Calculated properties

r2SCAN+rVV10 run on CaAgP (P63/mmc, no. 194) finished: conduction-band effective mass = 0.44 mₑ
r2SCAN run on ilmenite CdSnO3 (R-3) finished: theoretical E_P at the smallest direct gap = 0.00 eV, theoretical energy of the absorption threshold above the fundamental gap = 0.54 eV
r2SCAN run on YB2C (Pmma) finished: density = 4.54 g/cm3, decomposition energy (negative if stable) = 75 meV atom⁻¹, cohesive energy per atom = 6.57 eV atom⁻¹, electronic density of states at the Fermi level N(E_F) = 0.24 per eV per atom
r2SCAN+rVV10 run on KAcPo2 (P4/mmm) finished: total magnetic moment per atom = 0.0 Bohr magnetons per atom